Computed values

wurtzite gallium nitride, Ru atom occupying a Ga lattice site, charge -1, spin 2, about Cs symmetry, nucleus: Ga with 4 N at 1.91 to 1.96 Å, 3.22 Å from the atom with the most spin, mean of 4 alike; r2SCAN on HSE06 geometries (remark: the ground state is unsure; the isotropic part lacks core polarization; in a test radical the isotropic part was over 25% off the all-electron value); A_iso(⁶⁹Ga) 14.7 MHz; Ga-69 dipolar hyperfine constant A_dip (A∥ = A_iso + 2A_dip) 0.93 MHz